Simulation summary

a V_O–H pair near the SiO2/GaN heterointerface on the polar faces (1.2 Å into amorphous SiO2 from interface 1 (Ga face, (0001), of GaN)) was studied in HSE06 hybrid DFT (remark: one site in one model; the passivant doesn't stay bonded at the defect; includes a wider rearrangement of the stack; not checked against measurements), where its Eb (>0 bound) vs. interstitial H at 3.9 Å in a-SiO2, EF = E_VBM(GaN) equals -1.04 eV and its H binding energy, EF at the center of the GaN band gap, reference interstitial H 3.9 Å into amorphous SiO2, positive when bound equals -1.04 eV.